DFT results

compound	symmetry	method	remark	bulk modulus K [GPa]
TiNiAl2	P4/mmm, no. 123	DFT-PBEsol	-	139
Y3LuAg2O4	Amm2, no. 38	MACE-MPA-0 (machine-learned potential)	-	71
Mg4IrCuGe2	P-6m2, no. 187	MACE-MPA-0 (machine-learned potential)	-	79
HfIr2Cu	P4/mmm	DFT (LDA)	-	267
ordered BeSe0.25S0.75	I4mm, no. 107	rVV10	-	32
ordered HgTe0.25S0.75	P-43m, no. 215	PET-OMat-S+D3(BJ) (machine-learned potential)	-	50
ordered CoGa0.5Al0.5	Fm-3m, no. 225	DFT (r2SCAN)	-	202
Nb2W2O11	R-3m, no. 166	rVV10	-	53
InBN2	P-4m2, no. 115	DFT-PBEsol	-	220
Ta5W3	Cmmm, no. 65	DFT-PBEsol	-	247
Co2AlGa2	P-3m1, no. 164	DFT-PBEsol	-	154
AlB4N5	I-4	PET-MAD-S 1.6 (machine-learned potential)	-	368
ordered BaSr0.5Ca0.5Sb	P-4m2, no. 115	HISS	-	27
Sc3ZnGa3Ge2	P-62m, no. 189	MACE-MPA-0 (machine-learned potential)	-	85
AlPtNiZn	I-4m2, no. 119	PET-OMat-S (machine-learned potential)	-	169
K2NaZnF6	I4/m, no. 87	PET-MAD-S 1.6 (machine-learned potential)	doubtful	49